First-principles data

LAK on r²SCAN geometries run on amorphous In-Ga mixed oxide with a molar In-to-Ga ratio of 1:5, O atom (bonded to 1 In and 2 Ga; 3.35 Å from the defect) at an O vacancy (charge +2; the missing O was bonded to 3 Ga; nearest metals Ga at 1.6 Å, Ga at 2.0 Å, Ga at 2.1 Å, In at 2.9 Å and Ga at 3.6 Å) (remark: such values missed their lab check; a learned potential made the glass; the sign means little, as η is near 1) finished: ¹⁷O QCC (C_Q) = 3.47 MHz
r²SCAN with semicore states run on amorphous Ga-Zn mixed oxide with a molar Ga-to-Zn ratio of 2:1, O atom (bonded to 3 Ga at 1.86 to 1.88 Å) (the highest in coupling of 3 such), defect-free, quenched sample 8 (remark: such values missed their lab check; a learned potential made the glass) finished: ¹⁷O QCC (C_Q) = 5.98 MHz